[DFT-r2SCAN] TiAg2Cu3Al4 (Cm), neutral Ag vacancy (V(Ag)) (11-fold site), relative to the pure elements, supercell of 30 atoms (remark: doubtful: it includes the strain energy of another functional's geometry): E_form = 0.50 eV
[PET-OMat-S (machine-learned potential)] PtAu2Zn (P4/mmm), neutral Zn vacancy, 32-atom cell, from the pure elements: E_form = 1.31 eV
[DFT-PBEsol] RuWO5 (Amm2), neutral Ru vacancy (V(Ru)), relative to the pure elements, supercell of 28 atoms: E_form = 3.83 eV
[DFT-HSE06] La4InCl5 (P-1), neutral La vacancy (V(La)) (next to 4 Cl and 2 In), relative to the pure elements, supercell of 30 atoms (remark: doubtful: it includes the strain energy of another functional's geometry): E_form = 1.02 eV
[DFT-r2SCAN] rhombohedral Rb₂KAu₃Bi₂ (R3̄m), neutral Rb on the K site, 32-atom cell, from the pure elements: E_form = -0.14 eV
[DFT-HSE06] WAlN2 (P3m1), neutral Al vacancy (V(Al)) (site 1 of 2), relative to the pure elements, supercell of 32 atoms (remark: doubtful: it includes the strain energy of another functional's geometry): E_form = 5.76 eV
[DFT-HSE06] ordered In0.5Ga0.5P (P-4m2), neutral P-on-In antisite (P(In)) (site 1 of 2), relative to the pure elements, supercell of 32 atoms (remark: doubtful: it includes the strain energy of another functional's geometry): E_form = 2.46 eV
[DFT-HSE06] Rb2LiAlH6 (P-3m1), neutral Li vacancy (V(Li)), relative to the pure elements, supercell of 60 atoms (remark: doubtful: it includes the strain energy of another functional's geometry): E_form = 3.48 eV
[DFT-PBEsol] LaYAuZn (P4mm), neutral Au self-interstitial (Au(i)), relative to the pure elements, supercell of 32 atoms: E_form = 0.33 eV
[WC] Ca2TaPt3Ge4 (P-4m2), neutral Pt vacancy (V(Pt)) (5-fold site), relative to the pure elements, supercell of 30 atoms (remark: doubtful: it includes the strain energy of another functional's geometry): E_form = 1.57 eV
[SG4] Cu5Ge (R32), neutral Ge vacancy (V(Ge)), 24-atom supercell, Cu-rich conditions (remark: doubtful: it includes the strain energy of another functional's geometry): E_form = 1.60 eV
[DFT-r2SCAN] TiTaNb2Co8 (P-4m2), neutral Nb-on-Co antisite (Nb(Co)) (site 2 of 2), relative to the pure elements, supercell of 24 atoms (remark: doubtful): E_form = 0.70 eV
[vdW-DF3-opt1] Ta4Mo3Ir (Pmmm), neutral Ir vacancy, 32-atom cell, from the pure elements (remark: doubtful: it includes the strain energy of another functional's geometry): E_form = 3.43 eV
[SCAN+rVV10] cubic Ba₂LuSbO₆ (Fm3̄m), neutral Sb on the Lu site, 40-atom cell, from the pure elements (remark: doubtful: it includes the strain energy of another functional's geometry): E_form = 7.49 eV
[DFT-PBEsol] ordered Ta0.75Nb0.25Co3 (P-6m2), neutral Ta vacancy (V(Ta)) (site 2 of 2), relative to the pure elements, supercell of 48 atoms: E_form = 5.27 eV
[SevenNet-l3i5 (machine-learned potential)] CaLaPt2Ni6B2 (P6/mmm), neutral B vacancy, 36-atom cell, from the pure elements: E_form = 1.54 eV